Computed values

orthorhombic MgNiGe (Pnma, orthorhombic)
functional: r²SCAN + Boltzmann transport
remark: this method missed its lab check
electron-phonon resistivity at 295 K along [100]: 31.1 μΩ-cm
b-axis phonon-limited resistivity at 295 K: 12.6 μΩ-cm
phonon-limited electrical resistivity along c at 295 K: 17.0 μΩ-cm
orientationally averaged phonon-limited resistivity at 295 K: 17.6 μΩ-cm

clean amorphous InGaZnO₄, surface Ga atom (bonded to 3 O, and to N of the adsorbate; 1.1 Å below the adsorbate-free surface's top heavy atom) beside intact adsorbed SiH(NMe2)3, adsorbed at a surface density of 0.86 × 10¹⁴ per cm²
functional: r²SCAN ΔSCF on r²SCAN+rVV10 geometries
remark: its lab check passed, but had no case like this; one small patch, and a learned potential made the glass; its calibration, in a metal, may not carry over; at best metastable, as a reacted form is lower; a bond of the surface opens
Ga 2p3/2 XPS binding energy referred to the vacuum level of the surface before adsorption and calibrated to a single measured peak: 1123.58 eV

Si3Ge (P-4m2) with Sn on 2.08% of the Si sites (7.5×10²⁰ cm⁻³), ordered alloy, periodic array of neutral dopants, site beside 2 Si and 2 Ge, at the undoped r2SCAN lattice, site symmetry mm2, no spin-orbit coupling
functional: HSE06 on r²SCAN geometries
remark: not checked against measurements
computed undoped host band gap: 0.908 eV

the gas-phase dissociation Hf(CF3)Cl3 → Hf(CF3)Cl2 + Cl
functional: r²SCAN-D4//ωB97X-D3(BJ)
remark: not checked against measurements
dissociation energy at 0 K: 5.43 eV

polar dissociation of an isolated HfO(OH) molecule to Hf(OH)⁺ and O⁻ by electron impact
functional: r²SCAN-D4//ωB97X-D3(BJ)
remark: not checked against measurements
0 K thermochemical limit for the reaction: 12.64 eV

gaseous Hf(EtCp)(NMe2)2, name: bis(dimethylamido)(ethylcyclopentadienyl)hafnium
functional: r²SCAN-D4//ωB97X-D3(BJ)
remark: not checked against measurements
vertical ionization energy: 5.43 eV
AIE (cation rearranges): 4.91 eV

monoclinic hafnium oxide (P2₁/c, monoclinic), fluorine–hydrogen defect pair (F_O–Hᵢ), 3-fold Hf-coordinated O site, mean distance 2.08 Å, total magnetic moment 1 μB for q = -1 and 0 μB for q = -2, metastable configuration for q = -2
functional: r2SCAN meta-GGA
remark: one charge is never the lowest (negative U); one charge would lose its carrier to a band; from an extrapolated curve; such values missed their lab check
reorganization energy in charge state -2, from the optimized geometry of charge state -1: 0.49 eV
Huang–Rhys factor S for relaxation in charge state -2 from the geometry of charge state -1: 13

second transition state in the aqueous cleavage of the Zn-O bond of Zn(OH)(H2O)2-OZn(OH)(H2O)2 (a cluster model of an oxide of In, Ga, Zn or Sn, such as IGZO or ITO) by HF2⁻ with NH4⁺, 3 further explicit waters, etchant at 1 mol/L, its parts already together, a path on which the metal first binds the new group; at this point: Zn-O breaks
functional: ωB97M-V/SMD//B3LYP-D4
WBI of the Zn–O bond to the leaving group: 0.04
intrinsic atomic orbital (IAO) charge on the Zn center: 1.56 e
leaving O atom charge (IAO): -1.07 e

interface of hexagonal close-packed ruthenium (0001) with face-centered cubic rhodium (111), bottom-up layer order, up to 0.3% applied strain, close-packed rows parallel
functional: r²SCAN + Landauer transport
remark: this method missed its lab check; an idealized interface; it has moments that may be an artifact
specific resistance: 0.340 fΩ m²
mean reflection coefficient for electrons arriving from the bottom Ru layer: 31.4 %
R̄ (incident from top Rh): 47.3 %
G/A (Landauer): 1.156 ×10¹⁵ S/m²

amorphous 5:1:6 indium-gallium-zinc oxide, O atom (bonded to 1 In and 3 Zn; 3.51 Å from the defect) at interstitial H (charge +1; as a hydroxyl; nearest metals Zn at 2.4 Å, Zn at 2.4 Å, In at 2.5 Å, Zn at 2.8 Å and In at 2.9 Å)
functional: r2SCAN meta-GGA
remark: not checked against measurements; a learned potential made the glass; without the cell's charged background, about 0.2 eV higher per unit of positive charge; with the core hole its sign may differ
initial-state ΔBE(O 1s) vs. the O mean in the defect-free film: 0.11 eV
O 1s binding energy shift in the initial-state approximation, relative to the same atom without the defect: -0.03 eV

Si₂H₆* + Cl* → SiH₃SiH₂* + HCl* on Si-terminated RhSi(011) (MnP-type, b < a < c)
functional: harmonic transition-state theory on r²SCAN+rVV10//rev-vdW-DF2
remark: the same calculation in rev-vdW-DF2 missed its lab check on barriers; an adsorbate has partly split; further bonds break past the saddle
common logarithm of the rate constant of the back reaction in s⁻¹ per site, at 300 °C and unit coverages: 5.0

the gas-phase reaction Mn2(CO)10 → 2 Mn(CO)5
functional: CCSD(T)//PBE0-D3(BJ)
remark: not checked against measurements; a large T1 diagnostic; the dimer is a loose pair
ΔH_diss(298 K): 201.2 kJ mol⁻¹

4H hexagonal CdZrO3, stress-free
functional: r²SCAN+rVV10
remark: not checked against measurements; the 4H hexagonal cell's phonons weren't tested
excess energy over the perovskite form: 387.8 meV per formula unit

8-formula-unit perovskite CaTiO₃ cell containing 1 Al and 1 Nb in place of Ti atoms, lowest-energy configuration found, zero stress, space group P1̄, pseudocubic axes with a ≤ b ≤ c
functional: r²SCAN+rVV10
remark: not checked against measurements
length of lattice vector a: 3.803 angstrom
unit-cell dimension b: 3.807 angstrom
cell parameter along the c axis: 3.810 angstrom
formula unit volume Vfu: 55.16 Å3
average bond angle at anions shared by neighboring octahedra: 155.0 degrees
max. cell-angle deviation from 90°: 0.7 degrees

clean TiN(100) versus NH₂/NH-terminated amorphous Si₃N₄ (4.3 and 4.3 nm⁻², respectively), initial uptake of (benzene)(1,3-cyclohexadiene)ruthenium after the inhibitor acetic acid (100 Pa; a layer with a one-molecule gap in each cell wherever it stays), 10 Pa precursor partial pressure
functional: transition-state theory on rev-vdW-DF2//r²SCAN+rVV10 (no better than guessing on published processes)
remark: this method missed its lab check on sticking probabilities; first steps on ideal surfaces, not a film's selectivity; one patch of a glass that a learned potential made; the limits are for a further step that takes 1 s or no time; the slab has a lower form; this approach missed its lab check on selectivity; uptake on Si3N4 may be too low; uptake on TiN(100) is rough
lower limit of log10 of the uptake rate on TiN(100) over that on Si₃N₄ at 150 °C: 10.7
lower limit of log10 of the uptake rate on TiN(100) over that on Si₃N₄ at 250 °C: 6.4
lower limit of log10 of the uptake rate on TiN(100) over that on Si₃N₄ at 350 °C: 3.4
upper bound on log10(r_TiN(100)/r_Si₃N₄) at 150 °C: 21.5
upper bound on log10(r_TiN(100)/r_Si₃N₄) at 250 °C: 20.2
upper bound on log10(r_TiN(100)/r_Si₃N₄) at 350 °C: 17.6

gas-phase fragmentation of the MoOCl₂⁻ anion to O⁻ and neutral MoCl₂
functional: ωB97M-V//ωB97X-D3(BJ)
remark: not checked against measurements; unsure, as CCSD(T) disagrees
ΔE of dissociation at 0 K: 7.26 eV

H_i near the a-Al₂O₃/a-InGa₃Zn₂O₈ interface, depth of 2.6 Å in amorphous Al₂O₃ from interface 1, 1 O neighbor(s) in charge state +1, 1 Al neighbor(s) in charge state -1
functional: HSE06 hybrid DFT
remark: one site in one model; a metastable level; this method missed its lab check
vertical transition level relative to the a-InGa₃Zn₂O₈ valence band maximum, q = -1 → 0: 0.65 eV
structural relaxation energy after vertical charging, q = -1 to q = 0: 1.69 eV
mass-weighted distortion ΔQ (0/-1): 4.1 amu^½ Å

Si(100)-(2×1) with two F atoms per dimer, one at each end, Cl atom (in AlCl2; bonded to Al; Cl-Al 2.13 Å) of reacted AlCl3 (split into AlCl2F (with F from the slab, on F) and Cl (on Si)), adsorbed at a surface density of 0.85 × 10¹⁴ per cm²
functional: HSE06 ΔSCF on r²SCAN+rVV10 geometries
remark: not checked against measurements; other products may be lower
Cl 2p3/2 core-level shift with respect to Al-bound Cl in gaseous AlCl₃: -1.51 eV

amorphous SiO₂ (low density), one Kr atom, solute at rest in its lowest-energy site in one amorphous cell, centred 3.5 Å from the nearest atom of the solute-free host, minimum solute–host separation r(Kr–O) = 3.50 Å
functional: r²SCAN+rVV10
remark: the glass is a bond-switching model
guest harm. vib. freq. (highest, glass fixed): 40 cm^-1
2nd highest harmonic normal-mode frequency of the gas species with the glass network fixed: 20 cm^-1
harmonic wavenumber ν̃ of the 3rd highest guest mode in a rigid glass matrix: 20 cm^-1

am-In₂O₃, O atom (of a hydroxyl; neighbours In at 2.18 Å (which has 5 O), In at 2.19 Å (5 O), In at 2.29 Å (7 O); H at 1.001 Å; 1.0 Å from the defect) at interstitial H (charge +1; as a hydroxyl; nearest metals In at 2.5 Å, In at 2.5 Å, In at 2.7 Å, In at 2.8 Å and In at 2.9 Å), broadening width 1 eV, energies corrected to reproduce the experimental peak in ZnO
functional: r²SCAN with a full core hole
remark: such values missed their lab check; a learned potential made the glass
oxygen K-edge XAS onset (0.25 Mb cross-section threshold): 533.17 eV
normalized first moment of the O K-edge XAS spectrum over 528–548 eV: 539.71 eV
O K-edge XAS peak position (1st of 2 peaks): 534.7 eV
O K-edge XAS peak position (peak 2 of 2): 538.9 eV

wurtzite Al0.67Sc0.33N with Mg on 2.08% of the cation sites and Hf on 2.08% of the cation sites, stress-free, one quasi-random Al30Sc16HfMgN48 cell, uniform polarization reversal through the layered hexagonal structure
functional: r²SCAN+rVV10
volume per cation at the transition state: 22.27 Å3
c/a ratio at the saddle point: 1.293
computed VBM–CBM gap (at the transition state): 2.10 eV

junction of (001)-oriented bcc molybdenum with (101̄0)-oriented hcp ruthenium, bottom layer named first, 7:6 surface-cell coincidence, residual strain ≤ 1.5%, close-packed rows at 11° to those of the preceding crystal
functional: LAK + Landauer transport
remark: the same calculation in r2SCAN missed its lab check; an idealized interface; a lower structure may exist
specific resistance: 1.20 fΩ m²
mean reflection coefficient for electrons arriving from the bottom Mo layer: 57.7 %
R̄ (incident from top Ru): 64.4 %
G/A (Landauer): 0.5066 ×10¹⁵ S/m²

tetragonal La₂Rh₂Cd (P4/mbm, tetragonal), DFT-r2SCAN optimised crystal structure
functional: DFT (PBEsol)
⟨vF⟩: 3.26 ×10⁵ m/s

dissociation of Al(N(CH₃)₂)2Br* into Al(N(CH₃)₂)2* and Br* on Al/Sc-terminated Al₃Sc(111)
functional: RPBE//rev-vdW-DF2
remark: this method puts whole depositions too far uphill
ΔrE for separately adsorbed species: -0.31 eV

wurtzite-type AlN with indium on 25% of the cation sites, filling adjoining basal planes sequentially, Al₃₆In₁₂N₄₈ periodic cell, no epitaxial constraint, relaxed lattice, free of domain walls
functional: DFT-LDA
remark: the same calculation in r2SCAN+rVV10 missed its lab check
piezoelectric strain coefficient d33: 4.9 pm/V
piezoelectric strain coefficient d31: -2.4 pm/V
piezoelectric strain coefficient d15: -5.5 pm/V
d33,f (clamped film, along c): 3.49 pm/V

Nd-doped tetragonal (P42/nmc) ZrO₂ with Nd on 6.25% of cation sites and compensating vacancies on 1.56% of O sites, epitaxially strained to the (001) plane of the polar phase at +2% biaxial strain, in its own lowest-energy orientation, single Zr₃₀Nd₂O₆₃ SQS
functional: HSE06 on r²SCAN+rVV10 geometries
remark: not checked against measurements; the tetragonal cell is distorted, and is tetragonal only on average; 4f levels left out
computed VBM–CBM gap (counting any defect levels): 5.37 eV

gas-phase reaction GaMe2(NMe2) → GaHMe2 + MeN=CH2
functional: ωB97M(2)//PBE0-D3(BJ)
remark: not checked against measurements
298 K reaction enthalpy: 147.1 kJ mol⁻¹

adsorbed CH₄ on a-Si₂N₂O with coverages of 1.7 nm⁻² NH₂, 3.4 nm⁻² OH and 3.4 nm⁻² NH, molecular adsorption, coverage 0.85 nm⁻²
functional: ωB97M-V//r²SCAN+rVV10
remark: not checked against measurements; one small patch, and a learned potential made the glass; the surface is metastable, as it has a lower form
adsorption energy (negative if bound): -0.21 eV

CuAu-I ordered InGaAs2 (P-4m2), vacancy of Ga, an ordered alloy, in its lowest form at each charge
functional: r2SCAN meta-GGA
remark: not checked against measurements
Ω_rel for q = -3 with EF at the valence-band maximum: -13.3 Å3
relaxation volume in charge state -3 with the Fermi level at the conduction band minimum: -59.4 Å3
dΔE_f/dε for (001) in-plane biaxial strain (positive in tension), q = -3, εF = 0 at the VBM: 124 meV/%
sensitivity of the formation energy to tensile strain along [100] of the tetragonal unit cell with transverse directions stress-free, charge state -3, EF = VBM: 61 meV/%

amorphous Al₂O₃ surface bearing 7.2 OH groups per nm², MoOCl4 adsorbed on a full inhibitor layer of acetic acid (bound by AcOH + OH* → C2H3O2* + H2O; 5.4 per nm²), lateral cell area: 1.11 nm²
functional: transition-state theory on optB88-vdW//r²SCAN+rVV10
remark: not checked against measurements; one patch of a glass that a learned potential made; the reference layer relaxed to a lower form; the slab has a lower form; with estimated vibrations
activation energy for molecular desorption from the Arrhenius equation at 400 °C: 0.94 eV
log10 of the rate coefficient for molecular desorption in s⁻¹ at 250 °C: 8.4
log10 of the rate coefficient for molecular desorption in s⁻¹ at 400 °C: 10.4
log10 of the rate coefficient for molecular desorption in s⁻¹ at 550 °C: 11.7

orthorhombic Pd₂Tl (Pnma, orthorhombic), at the r2SCAN equilibrium geometry, lattice constants ordered b < a < c
functional: r²SCAN with spin–orbit coupling + Boltzmann transport with a constant relaxation time
remark: the same calculation in r2SCAN missed its lab check on Hall coefficients for a constant mean free path; so anisotropic that a polycrystal's value can lie far from the mean
low-field Hall coefficient R0 for H ∥ a at T = 295 K: -0.035 ×10⁻¹⁰ m³/C
ordinary Hall coefficient R0 at 295 K in a weak field parallel to b (negative for electron-like carriers): -0.965 ×10⁻¹⁰ m³/C
low-field ordinary Hall coefficient RH at 295 K for B ∥ c: 3.96 ×10⁻¹⁰ m³/C
ordinary RH at 295 K (low-field limit, directional average, negative if electron-like): 0.986 ×10⁻¹⁰ m³/C

β-gallium oxide, copper substitutional on gallium (Cu_Ga), charge -1, spin 1/2, on the Ga site with 6 O at a mean 2.00 Å, about C1 symmetry, nucleus: Cu with 6 O at 1.95 to 2.25 Å, part of the defect and with the most spin
functional: HSE06 hybrid DFT
remark: transition-metal guests' couplings missed their lab check; much of the isotropic part may be the PAW potential's error; the orbital term is left out, and may be large
isotropic ⁶³Cu HFCC: -222 MHz